We ran r2SCAN+rVV10 with HSE06 band edges on a CaH$_2$(001)/SnO$_2$(101) junction and found that its valence band offset E$_v$(CaH$_2$) − E$_v$(SnO$_2$) is 0.834 eV and its conduction band offset E$_c$(CaH$_2$) − E$_c$(SnO$_2$) is 2.11 eV.

We ran r2SCAN on Ti$_5$Nb (Cm) and found that its ΔE$_f$ is 0.0 eV atom⁻¹.